{"compound": "HfZrS2Se2", "space_group": "C2/m", "method": "r²SCAN+D3(BJ)", "mean layer spacing [Å]": 6.069}
{"compound": "BiIn2SbTe6", "space_group": "Pm", "method": "r²SCAN+D3(BJ)", "mean layer spacing [Å]": 10.22}
{"compound": "GeAsSe", "space_group": "C2/m", "method": "HSE06+D3", "mean layer spacing [Å]": 5.829}
{"compound": "CrPS3Te", "space_group": "C2/m", "method": "r²SCAN+rVV10", "mean layer spacing [Å]": 6.240}